lithium radium hydride (LiRaH₃) in Pm-3m, cubic, carriers: holes | PBEsol, with HSE06's band energies | hole mobility along the highest-mobility axis (full matrix elements) 390 cm² V⁻¹ s⁻¹ | μ(m*_DOS/m_0)^(3/2) for holes 390 cm² V⁻¹ s⁻¹ | hole momentum relaxation time 100 fs | relative contribution of acoustic phonons to the hole resistivity 30 % | hole DOS effective mass from the HSE06 band structure 1.01 mₑ
potassium silver oxide (KAgO) in I4/mmm, tetragonal, carriers: holes | PBEsol, with HSE06's band energies | hole mobility along the highest-mobility axis (full matrix elements) 2 cm² V⁻¹ s⁻¹ | μ_h ⊥ c (tetragonal, trigonal or hexagonal) 2 cm² V⁻¹ s⁻¹ | μ_p ∥ c (uniaxial crystal) 2 cm² V⁻¹ s⁻¹ | μ(m*_DOS/m_0)^(3/2) for holes 27 cm² V⁻¹ s⁻¹ | hole momentum relaxation time 4 fs | magnitude of the Seebeck coefficient at a hole concentration of 10¹⁸ cm⁻³ in that model 700 μV K⁻¹
beryllium oxide (BeO) in P4₂/mnm, tetragonal, carriers: holes | PBEsol, with HSE06's band energies | hole mobility along the highest-mobility axis (full matrix elements) 110 cm² V⁻¹ s⁻¹ | μ_h ⊥ c (tetragonal, trigonal or hexagonal) 110 cm² V⁻¹ s⁻¹ | μ_p ∥ c (uniaxial crystal) 52 cm² V⁻¹ s⁻¹ | μ(m*_DOS/m_0)^(3/2) for holes 600 cm² V⁻¹ s⁻¹ | hole momentum relaxation time 84 fs | relative contribution of acoustic modes to the resistivity of holes, to the nearest 5% 10 %